Simulation summary

* cubic IrSbTe (P2<sub>1</sub>3), +2% biaxial strain in the (111) plane: PBEsol hole mass (harmonic mean over directions) 0.273 m_e, mean in-plane stress, positive in tension 4.661 GPa
* tetragonal CaLi<sub>2</sub>SiTe<sub>4</sub> (I-42m): PBEsol hole mass (harmonic mean over directions) 0.372 m_e, shear modulus (Hill average) 9.99 GPa, Young's modulus (Hill average) 26.85 GPa, elastic constant C11 48.68 GPa, elastic constant C12 15.46 GPa